Simulation summary

Q: What does r2SCAN give for LaYRuCu (F-43m)?
A: The average QTAIM atomic volume of La is 21.4 Å3, the average QTAIM atomic volume of Y is 16.0 Å3, the average QTAIM atomic volume of Ru is 28.2 Å3 and the average QTAIM atomic volume of Cu is 20.7 Å3.

Q: What does HSE06 give for Ta$_2$WSe$_2$S$_4$ (P3m1)?
A: The calculated band gap is 0.0 eV.